Calculated properties

Formula, Space group, Case, Method, Remark, Result, experiment
diamond cubic silicon, Fd-3m, -, EDIP (force field), -, bulk modulus K 100 GPa, bulk modulus = 98.8 GPa (isothermal)
hexagonal molybdenum rhenium selenide (MoReSe4), P-6m2, on the lattice of MoReS4, r2SCAN+rVV10, -, DOS near EF (about ±0.2 eV) 0.436 states/eV per atom, -
monoclinic Ni4Hg3Sn3 intermetallic, P2/m, -1.5% biaxial strain in the (001) plane, DFT (PBE), -, maximum first-shell Ni–neighbour separation r_max 3.041 Å; out-of-plane strain ε⊥ for the (001) orientation 1.976 %, -
trigonal tungsten molybdenum nitride (WMo2N3), P-3m1, -, PET-MAD-S 1.6 (machine-learned potential), without LO-TO splitting, ω_max(Γ) 603 cm⁻¹, -